compound; space group; case; functional; result
Cu2Ge; P-62m, No. 189; -; LAK; density of states within about 0.2 eV of the Fermi energy 0.297 states/eV per atom
Li2NaInCl6; R3, No. 146; -2.4% (10-10) biaxial strain; GW (G₀W₀@HSE06); calculated smallest direct gap 6.815 eV